{"compound": "MgY₃N", "system": "film, in (101̄0) orientation,, ~8 Å thick ({211} of the parent cubic lattice), outermost Y replaced by La", "method": "SOGGA", "N(E) within ~0.2 eV of E_F [states/eV per atom]": 0.967}
{"compound": "MgTiAu4", "space_group": "Cmmm", "system": "(010) surface, 8.6 Å film", "method": "MS-PBEl", "N(E) within ~0.2 eV of E_F [states/eV per atom]": 0.809}
{"compound": "MnIr₂Al₄", "space_group": "R3̄m", "system": "(0001) slab, t_film = 20.1 Å", "method": "DFT-LDA", "N(E) within ~0.2 eV of E_F [states/eV per atom]": 0.479, "spin polarisation of the electronic states near the Fermi level [%]": -39.48, "largest atomic spin magnetic moment [Bohr magnetons]": 2.939}
{"compound": "VMoNbS₆", "space_group": "Cm", "method": "r2SCAN-L", "N(E) within ~0.2 eV of E_F [states/eV per atom]": 0.399}
{"compound": "Y₂AgSe", "space_group": "Cmcm", "method": "DFT-LDA", "N(E) within ~0.2 eV of E_F [states/eV per atom]": 0.566}
{"compound": "NbCo", "space_group": "Pnma", "method": "r2SCAN meta-GGA", "N(E) within ~0.2 eV of E_F [states/eV per atom]": 0.605}
{"compound": "NbCo₆Al₅", "space_group": "Cmmm", "system": "(010) slab, t_film = 12.2 Å", "method": "vdW-DF2", "N(E) within ~0.2 eV of E_F [states/eV per atom]": 0.594, "spin polarisation of the electronic states near the Fermi level [%]": 0.51, "largest atomic spin magnetic moment [Bohr magnetons]": 0.083}
{"compound": "Y₃Ni₂AuIn₃", "space_group": "P6̄2m", "system": "(101̄0) slab, t_film = 19.5 Å", "method": "vdW-DF2", "remark": "doubtful", "N(E) within ~0.2 eV of E_F [states/eV per atom]": 0.740}
{"compound": "La2AlSi", "space_group": "P21/m", "system": "(100) surface, 11.7 Å film", "method": "DFT (PBEsol)", "N(E) within ~0.2 eV of E_F [states/eV per atom]": 1.167}
{"compound": "WAlO₄", "space_group": "P2₁/c", "system": "(010) slab, t_film = 9.0 Å", "method": "DFT (PBEsol)", "N(E) within ~0.2 eV of E_F [states/eV per atom]": 0.406}
{"compound": "ordered Sn₀.₂₅Ge₀.₇₅", "space_group": "P2/m", "system": "(100) slab, H-passivated thin film, t = 20.5 Å", "method": "WC", "N(E) within ~0.2 eV of E_F [states/eV per atom]": 0.030}
{"compound": "Ir₂Ni", "space_group": "I4/mmm", "method": "vdW-DF-C09", "N(E) within ~0.2 eV of E_F [states/eV per atom]": 1.333, "mean Fermi velocity ⟨v_F⟩ [10⁵ m/s]": 3.966}
{"compound": "Sc₂Cu₂Sn", "space_group": "Cmmm", "method": "r2SCAN+SOC", "N(E) within ~0.2 eV of E_F [states/eV per atom]": 0.726}
{"compound": "PaO2", "space_group": "Fm-3m", "system": "(110) surface, 9.5 Å film", "method": "r2SCAN+SOC", "N(E) within ~0.2 eV of E_F [states/eV per atom]": 1.121}
{"compound": "LaAuCu2", "space_group": "R3m", "method": "optPBE-vdW", "N(E) within ~0.2 eV of E_F [states/eV per atom]": 0.628, "mean Fermi velocity ⟨v_F⟩ [10⁵ m/s]": 4.338}
{"compound": "IrGaGe₂", "space_group": "Cmcm", "system": "(010) slab, t_film = 12.8 Å", "method": "DFT (PBEsol)", "N(E) within ~0.2 eV of E_F [states/eV per atom]": 0.377}
{"compound": "YCuIn", "space_group": "P-62m", "method": "HISS", "remark": "doubtful", "N(E) within ~0.2 eV of E_F [states/eV per atom]": 0.330}
{"compound": "Au₇Ag₆", "space_group": "R3̄m", "system": "(101̄1) slab, t_film = 13.9 Å", "method": "DFT (PBEsol)", "remark": "doubtful: this method may have relaxed the cell to another structure than the given one", "N(E) within ~0.2 eV of E_F [states/eV per atom]": 0.277}
{"compound": "HfZrCSi", "space_group": "P4/mmm", "system": "(110) slab, t_film = 12.5 Å", "method": "MS-B86bl", "N(E) within ~0.2 eV of E_F [states/eV per atom]": 0.221}
{"compound": "La₅FeAg₂", "system": "film, in (010) orientation,, approximately 12 Å thick, indexed in the unit cell of the ordered structure", "method": "HSE12s", "N(E) within ~0.2 eV of E_F [states/eV per atom]": 0.761}
{"compound": "YCuSi", "space_group": "P6₃/mmc", "method": "DFT (PBEsol)", "N(E) within ~0.2 eV of E_F [states/eV per atom]": 0.435}
{"compound": "Sr2LaRh", "space_group": "R3m", "system": "(11-20) surface, 10.4 Å film", "method": "N12", "N(E) within ~0.2 eV of E_F [states/eV per atom]": 0.900}
{"compound": "Ag2TcBr6", "space_group": "R-3", "method": "MS-B86bl", "N(E) within ~0.2 eV of E_F [states/eV per atom]": 1.056}
{"compound": "Ca₅Ag", "space_group": "C2/m", "method": "vdW-DF3-opt2", "N(E) within ~0.2 eV of E_F [states/eV per atom]": 1.123}